Calculated properties

compound & symmetry & system & functional & result & measured \\
\hline
Sr2Au2PAs & P-6m2 & - & WC & volume 23.5 Å3/atom & - \\
tetragonal intermetallic NbMoAg2Al4 & P-4m2 & - & r²SCAN & density of states within about 0.2 eV of the Fermi energy 0.562 states/eV per atom & - \\
B2 PdCu & Pm-3m & - & vdW-DF3-opt2 & density of states within about 0.2 eV of the Fermi energy 0.969 states/eV per atom; mean magnitude of the group velocity on the Fermi surface 3.132 10⁵ m/s & - \\
rhombohedral ordered Mg0.5Hg0.5S & R-3m & - & r²SCAN & direction-averaged hole mass mh (harmonic mean) 1.048 m₀ & - \\
tetragonal cadmium mercury zinc telluride (CdHg2ZnTe4) & P-4m2 & -2% biaxial strain in the (110) plane & HSE06 & volume 33.1 Å3/atom & - \\
trigonal NbTa4CN4 & P3m1 & - & PBEsol & bulk resistivity at room temperature 22.0 μΩ·cm & - \\
tetragonal intermetallic MgPt2Al & I4/mmm & - & SCAN+rVV10 & volume 14.2 Å3/atom & - \\
tetragonal intermetallic AgLaZnIn2 & I4mm & - & SevenNet-0 (machine-learned potential) & volume 24.1 Å3/atom & - \\
triclinic Ga4Ca2Se5S3 & P1 & - & r²SCAN & volume 24.3 Å3/atom & - \\
tetragonal europium palladium germanide (EuPdGe3) & I4mm & on the lattice of EuNiGe3 & SevenNet-l3i5 (machine-learned potential) & lowest zone-centre optic mode frequency (negative when imaginary) 48.99 cm^-1 & - \\
ZrP2O6F2 & P-3m1 & +2% biaxial strain in the (0001) plane & r2SCAN+D3(BJ) & strain energy 6.351 meV per atom; mean in-plane stress (negative in compression) 3.807 GPa & - \\
LuAu4In & Cmmm & - & PBEsol & lowest zone-centre optic mode frequency (negative when imaginary) 29.50 cm^-1; electron-phonon interaction constant lambda 0.361; conduction-electron mean free path at 300 K 9.991 nm & - \\
orthorhombic titanium tin oxide (TiSn3O8) & C222 & - & LAK & calculated energy gap 3.51 eV & - \\
rhombohedral BaTiO3 & R3m & at 15 GPa & r²SCAN & elastic stiffness coefficient c44 142.0 GPa; Hill-averaged Poisson ratio 0.252; polycrystalline P-wave velocity 8.200 km s⁻¹; S-wave velocity of the polycrystalline material 4.721 km s⁻¹; elastic-constant Debye temperature TD 683.6 K & BaTiO3 (P4mm) at ambient pressure: Poisson's ratio = 0.3 (ceramic, approximate value), longitudinal speed of sound = 5.64 km/s, transverse speed of sound = 3160 m/s (298 K, poled ceramic, constant D) \\
orthorhombic intermetallic Fe5Ga & Cmmm & +1.6% biaxial strain in the (001) plane & WC & density of states within about 0.2 eV of the Fermi energy 0.870 states/eV per atom; near-EF spin polarization -16.43 %; maximum spin magnetic moment on a single atom 2.363 μB & - \\
La2O & P63mc & - & r²SCAN & formation energy per atom -1.87 eV atom⁻¹ & - \\